Within DFT-r2SCAN, alpha-LiAlO2 (R-3m) is found to have a shear modulus of 115.3 GPa and a Young's modulus of 278 GPa.